{"formula": "SiH(NMe2)3 adsorbed on bare NiSi(010), in the setting Pnma, whose b is the shortest axis", "case": "coverage 0.89 per nm², intact", "xc": "r²SCAN+rVV10", "remark": "the thin slab distorts; the surface is metastable, as it has a lower form; at best metastable, as a reacted form is lower in r2SCAN+rVV10", "net Bader charge of the adsorbate [e]": -0.17, "adsorbate-induced work function change [eV]": -1.46}
{"formula": "4H-SiC", "case": "interstitial O paired with interstitial C, 4H polytype, charge +2, Cs symmetry, local vibrational mode: the 2nd highest of 6 found about its light atoms", "xc": "r²SCAN", "remark": "further local modes may be missing", "mode kinetic energy fraction on the defect C": 0.46, "squared amplitude of the mode's normalized mass-weighted eigenvector on one C atom 1.43 Å from the defect's C": 0.41, "mode kinetic energy fraction on the defect O": 0.04, "fraction of the mode's kinetic energy on a Si atom 1.74 Å from the defect's O atom": 0.04, "squared amplitude of the mode's normalized mass-weighted eigenvector on one C atom 1.39 Å from the defect's C": 0.02, "vibration angle of the defect's C atom with respect to the c-axis [°]": 77}
{"formula": "a shorted capacitor of tetragonal (P4mm) KNbO3 (001) between SrO-ended SrMoO3(001) electrodes", "case": "17 cation planes thick, ending in NbO2, cubic perovskite SrMoO3 strained to fit the film, abrupt single-domain model", "xc": "r²SCAN+rVV10", "remark": "not checked against measurements; carriers spilled into the film in r2SCAN+rVV10, so barriers and fields reflect a pinned band edge, not the interface", "polarization perpendicular to the film for the geometry of its central layers, taken at zero electric field [μC/cm2]": 10.4}
{"formula": "MoCl5 + SiH2I2 → MoCl4I + SiH2ClI ligand-exchange transition state in the gas phase", "case": "doublet path", "xc": "ωB97X-D3(BJ)", "Si···Cl separation in the nascent bond [Å]": 2.29, "BO_Mayer(Si–Cl) of the forming bond": 0.71}
{"formula": "polar orthorhombic (Pca21) HfO2 with Zr on 50% of the cation sites, with the dopants filling adjacent cation planes in turn, normal to the polar phase's a axis", "case": "stress-free, Hf16Zr16O64 cell", "xc": "HSE06", "lattice parameter a [Å]": 5.256, "lattice parameter b [Å]": 5.045, "cell parameter c [Å]": 5.072}
{"formula": "reaction HI* → H* + I* on Si-terminated HfSi(210) (axes b < c < a)", "xc": "harmonic transition-state theory on r²SCAN+rVV10//rev-vdW-DF2", "remark": "the same calculation in rev-vdW-DF2 missed its lab check on barriers; the saddle is mainly another motion than the bond's breaking", "decadic logarithm of the forward rate coefficient in s⁻¹ at 200 °C": 12.1, "decadic logarithm of the forward rate coefficient in s⁻¹ at 300 °C": 12.3, "decadic logarithm of the forward rate coefficient in s⁻¹ at 400 °C": 12.4, "base-10 logarithm of the per-site reverse rate constant in s⁻¹ at 300 °C and unit coverages": 0.6, "log10 of the probability of reaction per surface impingement from the gas at 300 °C": 0.0}
{"formula": "a-SiBCN containing 8 at.% H (Si28B24N54C8H10 cell)", "case": "reaction Si-C + H2O → Si-OH + H-C of one molecule with one Si-C bond, at one 1.9 Å bond picked as typical, with the attacked Si bonded to 2 N and 2 C, and the leaving C to 2 B and 2 Si at angles of 95°, 115° and 130° to the bond", "xc": "r²SCAN+rVV10", "remark": "this method missed its lab check on reaction energies; the glass is a bond-switching model; other bonds change too; this glass's gap and easiest reactions may be those of defects; the attacked bond doesn't fully break", "ΔrE relative to the infinitely separated molecule and glass, negative if exoergic [eV]": 1.59}
{"formula": "a-In–Ga–Zn–O with cation ratio In:Ga:Zn = 5:1:3", "case": "O atom (neighbours Zn at 1.84 Å (which has 3 O), Zn at 2.01 Å (5 O), In at 2.18 Å (6 O), In at 2.22 Å (6 O); 3.13 Å from the defect) at an O vacancy (charge +2; the missing O was bonded to 1 Ga and 2 Zn; nearest metals Zn at 2.4 Å, Zn at 2.5 Å, Ga at 2.7 Å, In at 2.9 Å and Ga at 3.4 Å), 1 eV broadening, energy scale calibrated to ZnO's measured peak", "xc": "r²SCAN with half a core hole", "remark": "such values missed their lab check; a learned potential made the glass", "X-ray absorption onset E_onset at the O K edge (0.25 Mb criterion) [eV]": 530.99, "E_centroid (O K-edge XAS, 528–548 eV) [eV]": 538.77, "energy of the 1st of 3 peaks in the oxygen K-edge X-ray absorption spectrum [eV]": 535.0, "position of the 2nd of 3 oxygen K-edge absorption peaks [eV]": 538.4, "oxygen K-edge NEXAFS peak position (3rd peak out of 3) [eV]": 540.1}